DFT results

- NaAu3Se2 (#164): PBEsol+D3(BJ) ΔEf -0.1 eV atom⁻¹
- B3P2As (#119), uniaxial [100] strain of -1%: GFN1-xTB (tight binding) V/N 12 Å³/atom